Computed values

a Si dangling bond (backed by three O) with P in place of the Si near the interface of SiO2 on the polar faces of 4H-SiC (4.6 Å into the amorphous SiO2 from interface 1, the Si face, (0001), of 4H-SiC against SiO2) was studied in TASK (remark: one site in one model; one charge is only metastable; the same calculation in HSE06 missed its lab check), where its transition level above valence band of 4H-SiC (+1/0) equals -0.53 eV.